First-principles data

Calculations on Ga3Al2Sb5 (space group Imm2) with rSCAN yield an electron effective mass of 0.13 electron masses.

With GLLB-SC, we obtain for ScCu2InO4 (space group P-3m1) (+2% uniaxial strain parallel to [1-100]) an electron effective mass of 0.52 electron masses.